Relaxed structures from a DFT study of a neutral N atom on Si's site in clean Si(001)-2×1, strained by +3.0% in its plane

They can include metastable forms and reference structures, such as a clean host or a free molecule. Learned potentials proposed many of the starting structures, and made any amorphous part.

A slab (H32NSi223, net moment 1 μB), relaxed in r2SCAN+rVV10 with the first 64 atoms held:
256
Lattice="15.836 0 0 0 15.836 0 0 0 30" pbc="T T F"
H 1.154 1.98 6
H 2.805 1.98 6
H 5.113 1.98 6
H 6.764 1.98 6
H 9.072 1.98 6
H 10.723 1.98 6
H 13.031 1.98 6
H 14.682 1.98 6
H 1.154 5.939 6
H 2.805 5.939 6
H 5.113 5.939 6
H 6.764 5.939 6
H 9.072 5.939 6
H 10.723 5.939 6
H 13.031 5.939 6
H 14.682 5.939 6
H 1.154 9.898 6
H 2.805 9.898 6
H 5.113 9.898 6
H 6.764 9.898 6
H 9.072 9.898 6
H 10.723 9.898 6
H 13.031 9.898 6
H 14.682 9.898 6
H 1.154 13.857 6
H 2.805 13.857 6
H 5.113 13.857 6
H 6.764 13.857 6
H 9.072 13.857 6
H 10.723 13.857 6
H 13.031 13.857 6
H 14.682 13.857 6
Si 0 1.98 6.942
Si 3.959 1.98 6.942
Si 7.918 1.98 6.942
Si 11.877 1.98 6.942
Si 0 5.939 6.942
Si 3.959 5.939 6.942
Si 7.918 5.939 6.942
Si 11.877 5.939 6.942
Si 0 9.898 6.942
Si 3.959 9.898 6.942
Si 7.918 9.898 6.942
Si 11.877 9.898 6.942
Si 0 13.857 6.942
Si 3.959 13.857 6.942
Si 7.918 13.857 6.942
Si 11.877 13.857 6.942
Si 0 0 8.273
Si 3.959 0 8.273
Si 7.918 0 8.273
Si 11.877 0 8.273
Si 0 3.959 8.273
Si 3.959 3.959 8.273
Si 7.918 3.959 8.273
Si 11.877 3.959 8.273
Si 0 7.918 8.273
Si 3.959 7.918 8.273
Si 7.918 7.918 8.273
Si 11.877 7.918 8.273
Si 0 11.877 8.273
Si 3.959 11.877 8.273
Si 7.918 11.877 8.273
Si 11.877 11.877 8.273
Si 5.94 -0.001 9.604
Si 9.897 -0.001 9.596
Si 1.98 3.958 9.597
Si 5.939 3.958 9.604
Si 9.897 3.958 9.596
Si 13.856 3.958 9.605
Si 1.98 7.919 9.597
Si 5.939 7.919 9.604
Si 9.898 7.919 9.596
Si 13.856 7.92 9.605
Si 1.98 11.879 9.598
Si 5.939 11.878 9.605
Si 9.897 11.878 9.596
Si 13.855 11.881 9.606
Si 1.981 15.834 9.598
Si 13.855 15.832 9.606
Si 1.981 1.976 10.922
Si 5.942 1.978 10.934
Si 9.897 1.978 10.919
Si 13.854 1.975 10.933
Si 1.98 5.939 10.92
Si 5.94 5.939 10.933
Si 9.897 5.939 10.919
Si 13.854 5.939 10.933
Si 1.981 9.9 10.922
Si 5.941 9.899 10.934
Si 9.897 9.9 10.92
Si 13.855 9.902 10.934
Si 1.983 13.857 10.927
Si 5.942 13.856 10.938
Si 9.894 13.855 10.922
Si 13.849 13.857 10.946
Si 0.006 1.973 12.252
Si 3.956 1.977 12.254
Si 7.929 1.977 12.256
Si 11.866 1.976 12.254
Si 0.007 5.939 12.251
Si 3.953 5.939 12.253
Si 7.928 5.939 12.254
Si 11.866 5.939 12.255
Si 0.007 9.903 12.253
Si 3.955 9.901 12.255
Si 7.928 9.899 12.257
Si 11.867 9.902 12.255
Si 0.008 13.857 12.26
Si 3.958 13.857 12.264
Si 7.928 13.856 12.263
Si 11.853 13.855 12.269
Si 0.01 -0.001 13.589
Si 3.958 0.002 13.591
Si 7.932 0.001 13.591
Si 11.848 0.005 13.594
Si 0.009 3.954 13.572
Si 3.953 3.957 13.577
Si 7.935 3.958 13.579
Si 11.866 3.955 13.578
Si 0.003 7.923 13.574
Si 3.948 7.92 13.578
Si 7.929 7.919 13.582
Si 11.86 7.923 13.578
Si 0.014 11.879 13.588
Si 3.96 11.875 13.592
Si 7.933 11.875 13.592
Si 11.854 11.872 13.599
Si 1.988 0.001 14.938
Si 5.951 0.004 14.901
Si 1.978 3.952 14.918
Si 5.946 3.959 14.879
Si 9.902 3.957 14.936
Si 13.857 3.955 14.875
Si 1.972 7.925 14.92
Si 5.938 7.919 14.881
Si 9.896 7.92 14.937
Si 13.848 7.921 14.877
Si 1.989 11.881 14.939
Si 5.951 11.873 14.902
Si 13.855 11.881 14.887
Si 13.843 15.83 14.88
Si 9.883 0.013 14.968
Si 9.886 11.862 14.967
Si 5.953 1.992 16.213
Si 13.845 1.972 16.187
Si 1.963 5.937 16.236
Si 5.941 5.938 16.189
Si 13.85 5.938 16.185
Si 5.945 9.886 16.217
Si 13.843 9.9 16.195
Si 5.957 13.856 16.217
Si 13.86 13.858 16.208
Si 1.988 1.983 16.272
Si 9.876 2.006 16.315
Si 9.909 5.939 16.263
Si 1.979 9.897 16.269
Si 9.871 9.871 16.318
Si 2.001 13.86 16.282
Si 9.904 13.854 16.292
Si 15.789 1.959 17.535
Si 3.974 5.938 17.514
Si 7.894 5.94 17.541
Si 15.79 5.937 17.537
Si 15.788 9.91 17.544
Si 4.015 1.986 17.564
Si 7.852 2.037 17.638
Si 11.917 1.983 17.571
Si 11.92 5.938 17.563
Si 7.846 9.842 17.641
Si 4 9.902 17.562
Si 11.911 9.893 17.576
Si 11.925 13.849 17.583
Si 4.023 13.863 17.585
Si 7.895 13.852 17.588
Si 15.813 13.865 17.558
Si 15.742 3.937 18.835
Si 3.999 7.898 18.849
Si 4.059 0.021 18.905
Si 7.903 0.015 18.9
Si 11.966 0.003 18.896
Si 15.83 0.003 18.895
Si 3.985 3.984 18.86
Si 11.907 3.964 18.899
Si 11.931 7.913 18.896
Si 15.775 7.926 18.852
Si 4.019 11.872 18.9
Si 7.87 11.856 18.913
Si 11.924 11.864 18.918
Si 15.783 11.888 18.875
Si 7.805 4.068 18.982
Si 7.827 7.813 18.979
Si 1.93 3.928 20.013
Si 1.972 7.938 20.04
Si 2.033 0.003 20.119
Si 9.942 0.011 20.105
Si 9.881 3.981 20.138
Si 9.913 7.881 20.131
Si 9.892 11.848 20.145
Si 1.969 11.889 20.085
Si 6.001 0.072 20.343
Si 13.85 3.952 20.315
Si 13.879 7.925 20.317
Si 5.948 11.815 20.342
Si 13.872 11.883 20.336
Si 13.909 15.829 20.332
Si 5.8 4.31 20.404
Si 5.822 7.591 20.385
Si 1.954 5.912 21.238
N 5.436 5.961 21.193
Si 2.044 2.014 21.384
Si 9.935 1.985 21.399
Si 9.998 5.939 21.45
Si 2.017 9.903 21.352
Si 9.914 9.85 21.433
Si 2.01 13.852 21.396
Si 9.926 13.86 21.391
Si 13.896 1.976 21.694
Si 6.003 2.146 21.697
Si 13.909 5.937 21.671
Si 5.967 9.743 21.684
Si 13.94 9.897 21.701
Si 5.962 13.86 21.7
Si 13.891 13.859 21.724
Si 4.037 6.004 22.354
Si 0.169 5.934 22.823
Si 3.888 9.811 22.842
Si 3.942 1.859 22.873
Si 11.805 1.871 22.892
Si 0.171 2.015 22.886
Si 8.102 2.114 22.934
Si 11.876 5.96 22.924
Si 8.051 9.881 22.919
Si 11.843 9.867 22.883
Si 0.212 9.995 22.913
Si 0.165 13.756 22.917
Si 8.059 13.78 22.89
Si 3.872 13.934 22.901
Si 11.777 13.966 22.905
Si 8.338 5.818 23.112
Si 3.338 4.015 23.419
Si 1.19 7.92 23.464
Si 8.948 0.016 23.589
Si 10.948 3.924 23.648
Si 3.008 11.861 23.595
Si 10.902 11.893 23.588
Si 1.075 15.812 23.59
Si 1.012 4.014 23.882
Si 3.473 7.764 23.964
Si 8.773 7.917 24.017
Si 11.151 7.933 24.046
Si 8.675 11.849 24.131
Si 3.305 -0.001 24.245
Si 11.171 0.009 24.245
Si 0.785 11.874 24.274
Si 8.764 3.893 24.414

A slab (H32NSi223, net moment 1 μB), relaxed in r2SCAN+rVV10 with the first 64 atoms held:
256
Lattice="15.836 0 0 0 15.836 0 0 0 30" pbc="T T F"
H 1.154 1.98 6
H 2.805 1.98 6
H 5.113 1.98 6
H 6.764 1.98 6
H 9.072 1.98 6
H 10.723 1.98 6
H 13.031 1.98 6
H 14.682 1.98 6
H 1.154 5.939 6
H 2.805 5.939 6
H 5.113 5.939 6
H 6.764 5.939 6
H 9.072 5.939 6
H 10.723 5.939 6
H 13.031 5.939 6
H 14.682 5.939 6
H 1.154 9.898 6
H 2.805 9.898 6
H 5.113 9.898 6
H 6.764 9.898 6
H 9.072 9.898 6
H 10.723 9.898 6
H 13.031 9.898 6
H 14.682 9.898 6
H 1.154 13.857 6
H 2.805 13.857 6
H 5.113 13.857 6
H 6.764 13.857 6
H 9.072 13.857 6
H 10.723 13.857 6
H 13.031 13.857 6
H 14.682 13.857 6
Si 0 1.98 6.942
Si 3.959 1.98 6.942
Si 7.918 1.98 6.942
Si 11.877 1.98 6.942
Si 0 5.939 6.942
Si 3.959 5.939 6.942
Si 7.918 5.939 6.942
Si 11.877 5.939 6.942
Si 0 9.898 6.942
Si 3.959 9.898 6.942
Si 7.918 9.898 6.942
Si 11.877 9.898 6.942
Si 0 13.857 6.942
Si 3.959 13.857 6.942
Si 7.918 13.857 6.942
Si 11.877 13.857 6.942
Si 0 0 8.273
Si 3.959 0 8.273
Si 7.918 0 8.273
Si 11.877 0 8.273
Si 0 3.959 8.273
Si 3.959 3.959 8.273
Si 7.918 3.959 8.273
Si 11.877 3.959 8.273
Si 0 7.918 8.273
Si 3.959 7.918 8.273
Si 7.918 7.918 8.273
Si 11.877 7.918 8.273
Si 0 11.877 8.273
Si 3.959 11.877 8.273
Si 7.918 11.877 8.273
Si 11.877 11.877 8.273
Si 5.94 -0.001 9.605
Si 9.897 -0.001 9.596
Si 1.98 3.958 9.597
Si 5.939 3.958 9.604
Si 9.897 3.958 9.596
Si 13.856 3.957 9.605
Si 1.98 7.919 9.597
Si 5.939 7.919 9.604
Si 9.898 7.919 9.596
Si 13.856 7.92 9.605
Si 1.98 11.879 9.597
Si 5.939 11.878 9.604
Si 9.897 11.878 9.596
Si 13.855 11.881 9.606
Si 1.98 15.834 9.598
Si 13.855 15.832 9.606
Si 1.981 1.977 10.921
Si 5.942 1.978 10.934
Si 9.897 1.978 10.919
Si 13.855 1.975 10.934
Si 1.98 5.939 10.92
Si 5.94 5.938 10.934
Si 9.897 5.938 10.919
Si 13.854 5.939 10.934
Si 1.981 9.9 10.922
Si 5.941 9.899 10.934
Si 9.897 9.899 10.92
Si 13.855 9.902 10.934
Si 1.983 13.856 10.927
Si 5.942 13.856 10.938
Si 9.894 13.856 10.921
Si 13.849 13.857 10.946
Si 0.007 1.974 12.252
Si 3.955 1.977 12.254
Si 7.929 1.977 12.257
Si 11.866 1.977 12.254
Si 0.007 5.939 12.252
Si 3.953 5.939 12.253
Si 7.928 5.939 12.255
Si 11.866 5.938 12.255
Si 0.007 9.903 12.253
Si 3.955 9.901 12.254
Si 7.929 9.899 12.257
Si 11.866 9.902 12.255
Si 0.009 13.856 12.259
Si 3.958 13.857 12.263
Si 7.929 13.856 12.262
Si 11.853 13.856 12.269
Si 3.959 0.002 13.591
Si 7.933 0 13.591
Si 11.849 0.005 13.594
Si 0.008 3.954 13.573
Si 3.952 3.957 13.578
Si 7.935 3.958 13.581
Si 11.865 3.955 13.579
Si 0.004 7.923 13.574
Si 3.948 7.921 13.578
Si 7.929 7.919 13.582
Si 11.859 7.922 13.578
Si 0.014 11.879 13.589
Si 3.96 11.875 13.592
Si 7.935 11.875 13.591
Si 11.853 11.872 13.597
Si 0.013 15.834 13.588
Si 1.99 -0.001 14.94
Si 5.951 0.003 14.9
Si 1.977 3.952 14.919
Si 5.945 3.958 14.879
Si 9.902 3.957 14.938
Si 13.855 3.955 14.879
Si 1.973 7.926 14.92
Si 5.938 7.919 14.881
Si 9.896 7.92 14.938
Si 13.849 7.921 14.875
Si 1.99 11.881 14.939
Si 5.953 11.873 14.9
Si 13.852 11.881 14.885
Si 13.847 15.83 14.876
Si 9.884 0.013 14.968
Si 9.887 11.863 14.969
Si 5.953 1.99 16.212
Si 13.847 1.968 16.187
Si 1.963 5.939 16.236
Si 5.937 5.938 16.188
Si 13.848 5.94 16.188
Si 5.946 9.888 16.216
Si 13.84 9.899 16.192
Si 5.96 13.856 16.215
Si 13.86 13.86 16.203
Si 1.987 1.982 16.272
Si 9.877 2.005 16.317
Si 9.906 5.939 16.264
Si 1.98 9.898 16.27
Si 9.871 9.871 16.318
Si 2.005 13.858 16.285
Si 9.907 13.856 16.294
Si 15.79 1.958 17.538
Si 3.972 5.938 17.514
Si 7.889 5.938 17.539
Si 15.79 5.94 17.539
Si 15.784 9.911 17.539
Si 4.014 1.985 17.562
Si 7.851 2.036 17.64
Si 11.92 1.977 17.571
Si 11.917 5.941 17.566
Si 7.846 9.843 17.642
Si 4.003 9.901 17.563
Si 11.911 9.894 17.577
Si 4.03 13.858 17.589
Si 7.896 13.854 17.588
Si 11.931 13.855 17.584
Si 15.81 13.863 17.552
Si 15.75 3.939 18.835
Si 3.997 7.9 18.849
Si 15.771 7.932 18.849
Si 4.057 0.019 18.901
Si 7.903 0.016 18.905
Si 11.96 0.003 18.91
Si 3.986 3.982 18.859
Si 11.913 3.959 18.889
Si 11.921 7.916 18.904
Si 4.029 11.866 18.91
Si 7.881 11.86 18.912
Si 11.933 11.871 18.909
Si 15.782 11.887 18.871
Si 15.824 15.831 18.89
Si 7.802 4.067 18.98
Si 7.82 7.811 18.976
Si 1.936 3.92 20.02
Si 1.968 7.95 20.035
Si 9.934 0.014 20.128
Si 9.887 3.977 20.119
Si 9.897 7.884 20.14
Si 1.969 11.884 20.08
Si 9.908 11.859 20.134
Si 2.028 15.819 20.107
Si 5.996 0.081 20.34
Si 13.854 3.954 20.308
Si 13.874 7.928 20.319
Si 13.876 11.884 20.335
Si 13.909 15.828 20.339
Si 5.797 4.312 20.408
Si 5.818 7.586 20.386
Si 5.967 11.803 20.352
Si 1.959 5.92 21.229
N 5.434 5.961 21.198
Si 2.048 1.988 21.369
Si 9.926 1.998 21.406
Si 9.979 5.923 21.434
Si 2.017 9.905 21.353
Si 9.911 9.876 21.422
Si 2.006 13.843 21.391
Si 9.934 13.853 21.403
Si 13.904 1.986 21.692
Si 5.996 2.148 21.708
Si 13.912 5.938 21.668
Si 5.986 9.724 21.7
Si 13.944 9.899 21.703
Si 5.949 13.865 21.688
Si 13.896 13.856 21.731
Si 4.031 6.016 22.354
Si 0.179 5.939 22.803
Si 3.896 9.82 22.844
Si 3.925 1.851 22.871
Si 11.811 1.897 22.886
Si 0.188 2.016 22.873
Si 11.872 5.925 22.924
Si 8.084 9.738 22.944
Si 11.839 9.917 22.868
Si 0.214 10.013 22.927
Si 0.168 13.741 22.928
Si 3.867 13.928 22.901
Si 8.039 13.851 22.874
Si 11.779 13.937 22.909
Si 8.097 2.154 22.953
Si 8.443 5.899 23.186
Si 3.32 4.015 23.411
Si 1.196 7.94 23.448
Si 8.963 0.064 23.58
Si 2.999 11.861 23.601
Si 1.088 15.796 23.577
Si 10.895 3.915 23.671
Si 10.874 7.927 23.657
Si 1.042 4.019 23.815
Si 8.79 11.826 23.791
Si 11.065 11.898 23.844
Si 3.468 7.776 23.947
Si 11.183 0.016 24.19
Si 3.306 15.826 24.245
Si 0.775 11.876 24.318
Si 8.704 7.919 24.387
Si 8.729 3.926 24.458

A slab (H32NSi223, net moment 1 μB), relaxed in r2SCAN+rVV10 with the first 64 atoms held:
256
Lattice="15.836 0 0 0 15.836 0 0 0 30" pbc="T T F"
H 1.154 1.98 6
H 2.805 1.98 6
H 5.113 1.98 6
H 6.764 1.98 6
H 9.072 1.98 6
H 10.723 1.98 6
H 13.031 1.98 6
H 14.682 1.98 6
H 1.154 5.939 6
H 2.805 5.939 6
H 5.113 5.939 6
H 6.764 5.939 6
H 9.072 5.939 6
H 10.723 5.939 6
H 13.031 5.939 6
H 14.682 5.939 6
H 1.154 9.898 6
H 2.805 9.898 6
H 5.113 9.898 6
H 6.764 9.898 6
H 9.072 9.898 6
H 10.723 9.898 6
H 13.031 9.898 6
H 14.682 9.898 6
H 1.154 13.857 6
H 2.805 13.857 6
H 5.113 13.857 6
H 6.764 13.857 6
H 9.072 13.857 6
H 10.723 13.857 6
H 13.031 13.857 6
H 14.682 13.857 6
Si 0 1.98 6.942
Si 3.959 1.98 6.942
Si 7.918 1.98 6.942
Si 11.877 1.98 6.942
Si 0 5.939 6.942
Si 3.959 5.939 6.942
Si 7.918 5.939 6.942
Si 11.877 5.939 6.942
Si 0 9.898 6.942
Si 3.959 9.898 6.942
Si 7.918 9.898 6.942
Si 11.877 9.898 6.942
Si 0 13.857 6.942
Si 3.959 13.857 6.942
Si 7.918 13.857 6.942
Si 11.877 13.857 6.942
Si 0 0 8.273
Si 3.959 0 8.273
Si 7.918 0 8.273
Si 11.877 0 8.273
Si 0 3.959 8.273
Si 3.959 3.959 8.273
Si 7.918 3.959 8.273
Si 11.877 3.959 8.273
Si 0 7.918 8.273
Si 3.959 7.918 8.273
Si 7.918 7.918 8.273
Si 11.877 7.918 8.273
Si 0 11.877 8.273
Si 3.959 11.877 8.273
Si 7.918 11.877 8.273
Si 11.877 11.877 8.273
Si 5.939 -0.001 9.603
Si 13.856 -0.001 9.603
Si 1.979 3.957 9.599
Si 5.939 3.958 9.603
Si 9.897 3.958 9.596
Si 13.856 3.958 9.603
Si 1.98 7.92 9.599
Si 5.939 7.919 9.603
Si 9.898 7.919 9.597
Si 13.856 7.919 9.603
Si 1.98 11.882 9.601
Si 5.939 11.878 9.603
Si 9.897 11.879 9.597
Si 13.856 11.878 9.603
Si 1.98 15.832 9.601
Si 9.898 15.834 9.598
Si 1.98 1.974 10.924
Si 5.94 1.978 10.932
Si 9.898 1.978 10.921
Si 13.856 1.977 10.932
Si 1.98 5.938 10.923
Si 5.939 5.939 10.931
Si 9.897 5.938 10.919
Si 13.856 5.939 10.931
Si 1.98 9.902 10.924
Si 5.939 9.9 10.932
Si 9.897 9.9 10.921
Si 13.855 9.899 10.932
Si 1.98 13.857 10.939
Si 5.941 13.857 10.935
Si 9.897 13.856 10.926
Si 13.854 13.857 10.935
Si 0.004 1.973 12.255
Si 3.955 1.976 12.254
Si 7.926 1.977 12.254
Si 11.87 1.977 12.254
Si 0.005 5.938 12.254
Si 3.954 5.939 12.254
Si 7.925 5.938 12.252
Si 11.87 5.939 12.251
Si 0.004 9.901 12.254
Si 3.955 9.904 12.255
Si 7.925 9.9 12.254
Si 11.869 9.901 12.254
Si 3.963 13.858 12.269
Si 7.925 13.857 12.261
Si 11.87 13.856 12.261
Si 15.832 13.855 12.268
Si 3.961 0.005 13.597
Si 7.929 0.001 13.589
Si 11.863 0.001 13.588
Si 15.832 0.001 13.597
Si 0.012 3.953 13.576
Si 3.954 3.955 13.578
Si 7.93 3.957 13.577
Si 11.87 3.958 13.577
Si 0.005 7.922 13.577
Si 3.948 7.923 13.576
Si 7.925 7.919 13.577
Si 11.864 7.92 13.577
Si -0.001 11.872 13.596
Si 3.963 11.876 13.597
Si 7.93 11.876 13.589
Si 11.868 11.876 13.589
Si 5.954 0.013 14.914
Si 9.896 -0.001 14.941
Si 13.837 0.004 14.912
Si 1.983 3.954 14.922
Si 5.943 3.956 14.884
Si 9.901 3.957 14.924
Si 13.86 3.953 14.881
Si 1.976 7.923 14.921
Si 5.936 7.924 14.881
Si 9.894 7.92 14.925
Si 13.851 7.921 14.882
Si 1.981 11.881 14.928
Si 5.955 11.873 14.914
Si 9.899 11.878 14.938
Si 13.844 11.864 14.915
Si 1.979 15.832 14.928
Si 5.964 2.001 16.239
Si 13.839 1.994 16.229
Si 1.98 5.939 16.248
Si 5.928 5.941 16.183
Si 13.868 5.937 16.181
Si 5.954 9.88 16.231
Si 13.833 9.874 16.238
Si 5.952 13.863 16.226
Si 13.842 13.852 16.226
Si 1.983 1.974 16.257
Si 9.9 1.985 16.271
Si 9.897 5.937 16.255
Si 1.977 9.903 16.256
Si 9.894 9.895 16.27
Si 1.98 13.857 16.269
Si 9.896 13.855 16.28
Si 3.987 5.942 17.544
Si 7.871 5.942 17.532
Si 11.925 5.932 17.529
Si 15.809 5.938 17.542
Si 3.992 1.976 17.558
Si 7.926 2.012 17.61
Si 11.882 1.998 17.597
Si 15.808 1.972 17.552
Si 3.985 9.902 17.557
Si 7.912 9.882 17.597
Si 11.87 9.869 17.605
Si 15.806 9.898 17.559
Si 11.895 13.845 17.591
Si 3.993 13.859 17.566
Si 7.898 13.864 17.592
Si 15.802 13.858 17.564
Si 4.017 0.002 18.894
Si 7.919 0.02 18.917
Si 11.924 0.004 18.903
Si 15.813 0.001 18.891
Si 3.98 3.962 18.863
Si 7.893 4.027 18.932
Si 11.888 4.01 18.915
Si 15.797 3.955 18.859
Si 3.995 7.921 18.871
Si 7.906 7.87 18.908
Si 11.899 7.852 18.919
Si 15.823 7.913 18.869
Si 3.986 11.879 18.887
Si 7.861 11.871 18.912
Si 11.877 11.854 18.923
Si 15.777 11.878 18.885
Si 1.997 0.001 20.132
Si 1.964 3.964 20.103
Si 1.994 7.909 20.134
Si 1.961 11.881 20.109
Si 9.938 0.065 20.168
Si 9.901 4.26 20.227
Si 9.896 7.624 20.215
Si 9.853 11.801 20.17
Si 5.966 0.001 20.312
Si 5.904 3.956 20.28
Si 13.86 3.955 20.267
Si 5.942 7.926 20.264
Si 13.886 7.925 20.262
Si 5.91 11.879 20.325
Si 13.838 11.874 20.314
Si 13.875 15.833 20.306
N 9.898 5.947 21.15
Si 1.993 2 21.39
Si 9.883 2.147 21.411
Si 1.998 5.916 21.415
Si 9.91 9.722 21.414
Si 1.995 9.911 21.39
Si 1.994 13.844 21.405
Si 9.894 13.853 21.406
Si 6.026 5.948 21.578
Si 13.759 5.944 21.567
Si 5.93 1.983 21.661
Si 13.848 1.985 21.655
Si 5.934 9.88 21.669
Si 13.857 9.885 21.658
Si 5.945 13.863 21.69
Si 13.84 13.859 21.681
Si 8.353 5.886 22.443
Si 11.436 6.014 22.448
Si 0.019 5.919 22.85
Si 3.855 1.883 22.878
Si 11.785 1.9 22.905
Si 0.096 2.011 22.858
Si 8 2.105 22.865
Si 3.937 6.044 22.874
Si 3.852 9.783 22.882
Si 11.79 9.767 22.873
Si 0.107 9.929 22.856
Si 8.004 9.979 22.913
Si 0.098 13.817 22.871
Si 8.033 13.778 22.896
Si 11.756 13.926 22.893
Si 3.858 13.968 22.894
Si 10.798 3.941 23.372
Si 9.003 7.951 23.387
Si 8.889 0.039 23.515
Si 1.039 7.899 23.536
Si 10.891 11.83 23.518
Si 1.051 0 23.557
Si 3.13 3.98 23.559
Si 3.081 11.876 23.556
Si 0.831 3.982 23.911
Si 8.588 4.134 24.025
Si 0.826 11.87 23.977
Si 11.216 7.746 24.058
Si 11.106 0.01 24.163
Si 3.262 7.9 24.237
Si 8.675 11.866 24.19
Si 3.265 0.012 24.258
